Calculated properties

We ran PBEsol on Na2NiPd2 [C2/m] and found that its average bond length from Ni to its 4 closest atoms is 2.424 Å.
We ran PBEsol on Ge4La2Mn2NiPd [C222] and found that its average bond length from Ni to its 4 closest atoms is 2.386 Å.